Calculated properties

| crystal | symmetry | theory | result |
|---|---|---|---|
| tetragonal Sn₈Bi | I4/mmm | r²SCAN | shortest Sn–Sn bond length 3.25 Å; shortest Bi–Bi bond length 3.34 Å |
| trigonal Ba₆P₃Br₂Cl | P-3m1 | r2SCAN+rVV10 | shortest Ba–P distance 3.17 Å; shortest Ba–Cl distance 3.37 Å; shortest Ba–Br distance 3.49 Å |